Q: What does r²SCAN give for a silicon-on-carbon antisite next to silicon-site magnesium in 4H-silicon carbide (lowest-energy configuration for each charge state) (remark: not checked against measurements)?
A: The lowest principal value of the force dipole tensor at defect charge q = +3, Fermi level at the top of the valence band (positive when it dilates the crystal) is 7.3 eV, the P_2 (principal elastic dipole components ordered P_1 ≤ P_2 ≤ P_3, positive = expansive), q = +3, E_F = E_VBM is 11.1 eV and the P_1 in the +3 charge state for E_F = E_v (elastic dipole principal values ordered P_1 ≥ P_2 ≥ P_3, positive for dilatation of the crystal) is 28.8 eV.

Task: estimate the DD-r2SCAN result for gallium-site iron next to gallium-site beryllium in wurtzite gallium nitride (P6_3mc) (lowest-energy configuration for each charge state) (remark: not checked against measurements).
Answer: lowest principal value of the force dipole tensor at defect charge q = -1, Fermi level at the top of the valence band (positive when it dilates the crystal) -8.2 eV, P_2 (principal elastic dipole components ordered P_1 ≤ P_2 ≤ P_3, positive = expansive), q = -1, E_F = E_VBM -7.9 eV and P_1 in the -1 charge state for E_F = E_v (elastic dipole principal values ordered P_1 ≥ P_2 ≥ P_3, positive for dilatation of the crystal) -5.6 eV